Formula	Space group	Case	Method	Remark	Result
tetragonal AgRh2Y3	P4/mmm	-	r2SCAN meta-GGA	-	DOS within ~0.2 eV of EF 0.588 states/eV per atom; orientationally averaged unscreened plasma frequency 4.879 eV; in-plane Drude plasma frequency 5.016 eV; ħω_p,c 4.593 eV; orientationally averaged ρλ figure of merit 12.74 10⁻¹⁶ Ω m²; ab-plane ρ × λ 11.67 10⁻¹⁶ Ω m²
YHfRuAg	P4mm	-	DFT (PBEsol)	-	DOS within ~0.2 eV of EF 0.702 states/eV per atom; Fermi-surface average of vF 4.078 10⁵ m/s; Hill-averaged shear modulus GH 44.27 GPa; Young's modulus (Voigt–Reuss–Hill average) 118.0 GPa; stiffness matrix element C11 194.8 GPa; stiffness matrix element C12 79.89 GPa
monoclinic Al2Ga2PAs3	Cm	-	r2SCAN meta-GGA	-	formation energy per atom -0.6 eV atom⁻¹
rhombohedral Sn2Pb3SeTe4	R-3m	+1.6% equibiaxial strain in (11-20)	r2SCAN meta-GGA	-	volume 33 Å^3/atom
B2PAs	I-42d	-1.5% uniaxial strain along [110]	DFT (PBEsol)	-	total energy per atom referenced to zero strain 3.094 meV per atom; σ (uniaxial, tension positive) -5.351 GPa
tetragonal PdZr2H2	I4/mmm	-	DFT (PBEsol)	-	formation energy per atom -0.6 eV atom⁻¹
monoclinic CdMgS2	Pc	-	r2SCAN meta-GGA	-	avg. distance from S to its 4 NNs 2.513 Å
NaZnCl3	R-3	-	HSE06 hybrid DFT	-	calculated E_gap 5.6 eV
monoclinic TiMgLi2Se4	P2/m	-	HSE06 hybrid DFT	-	formation energy per atom -1.3 eV atom⁻¹
orthorhombic Pb2Cd2SSe2Te	Amm2	-	DFT (PBEsol)	-	volume 33 Å^3/atom
tetragonal Ca2NaRbP2	P4mm	-	DD-RSH-CAM	-	calculated E_gap 2.1 eV
monoclinic GaIn3P3As	Cm	-1.2% equibiaxial strain in (001)	r2SCAN meta-GGA	without LO-TO splitting	highest optical phonon frequency at Γ 360 cm-1
hexagonal V3C2Si	P6_3/mmc	-	r2SCAN meta-GGA	-	calculated E_gap 0.0 eV
Cd2Be3S3Se2	Imm2	-	DFT (PBEsol)	-	Debye temperature derived from elastic moduli 342.9 K
orthorhombic RuW2Ti	Immm	-	optB88-vdW	-	formation energy per atom -0.2 eV atom⁻¹
Ta2CdCl6	C2/m	on the lattice of V2CdCl6	SOGGA	-	DOS within ~0.2 eV of EF 0.340 states/eV per atom
rhombohedral CoKSe2	R3m	-	r2SCAN meta-GGA	doubtful	hole effective mass mh* harmonically averaged over directions 7.188 m_0
trigonal Zn5CdSe6	P3m1	-	DFT (PBEsol)	doubtful	average high-frequency dielectric constant 7.407; orientationally averaged refractive index in the long-wavelength limit 2.722
rhombohedral SrBa4Te5	R-3m	uniaxially strained by +2.4% along [0001]	optB88-vdW	-	calculated E_gap 1.6 eV
tetragonal Ni5SbTe2	I4/mmm	at a pressure of 8 GPa	rVV10	-	volume 16 Å^3/atom
tetragonal TiPS	P4/nmm	-	DFT (PBEsol)	-	volume 14 Å^3/atom
cubic GaPt7	Fm-3m	constrained to the Rh7Ga lattice	HSEsol	doubtful	DOS within ~0.2 eV of EF 0.821 states/eV per atom
orthorhombic GaIrRuCa2Si	Pmm2	shear strain of +6.75% between the [010] and [100] directions	LAK	-	calculated E_gap 0.0 eV
orthorhombic Sn2Zn2SSe2Te	Pmm2	-	DFT (PBEsol)	-	formation energy per atom -0.3 eV atom⁻¹